Simulation summary

Task: estimate the r²SCAN result for La_Nb in a-NbN (mean across local environments, one per site) (remark: not checked against measurements; a learned potential made the glass; only 2 sites gave a value; sites were chosen for an easy hop of the host's atom).
Answer: ΔE‡ for the hop into a neighboring Nb vacancy 0.68 eV and vacancy-hop activation energy relative to Nb self-diffusion (migration barrier difference minus binding energy) -1.62 eV

Task: estimate the r²SCAN+rVV10//rev-vdW-DF2 result for the reaction CH3OH* → CH2OH* + H* on Mo(321) precovered with 1.2 C6H6 per nm² (1.67 nm² cell) (remark: the same calculation in rev-vdW-DF2 missed its lab check on clean surfaces' barriers; the clean surface's cell may differ in width).
Answer: transition-state destabilisation relative to the clean surface, both energies referenced to the gas (positive = less stable) 0.06 eV